DFT results

reaction Ir(MeCp)(cod)* + H* → Ir(cod)* + MeCpH* on Ir(211), MeCpH: 1-methylcyclopentadiene, cod: 1,5-cyclooctadiene
functional: rev-vdW-DF2
remark: a much lower path may exist
r(Ir···C) of the scissile bond in the transition structure: 2.27 Å
TS C···H distance (bond formation): 1.32 Å
absolute value of the transition-state imaginary frequency, frozen slab: 505 cm⁻¹
transition-state net Bader charge of the adsorbate: 0.13 e
zero-point energy contribution to the forward activation barrier: -0.05 eV

reaction CH3NH* → CH2NH* + H* on Si-terminated ZrSi2(021) (axes c < a < b)
functional: optB88-vdW//rev-vdW-DF2
remark: the same calculation in rev-vdW-DF2 missed its lab check
forward barrier E_a,fwd, referenced to the adsorbed reactant: 1.47 eV

Σ7 (111) twist grain boundary in fcc Ag
functional: RPBE
remark: not checked against measurements
work of separation: 0.94 J m-2

Mo(110), with half a layer of O in threefold hollows (2×1), Ge atom (bonded to 4 H) of intact adsorbed GeH4, coverage 0.89 per nm²
functional: RPBE ΔSCF on r2SCAN+rVV10 geometries
remark: its lab check passed, but had no case like this; a 3p hole stands in for the 3d one; at best metastable, as a reacted form is lower
Ge 3d5/2 BE (vs. E_F, one-point calibration to experiment): 30.23 eV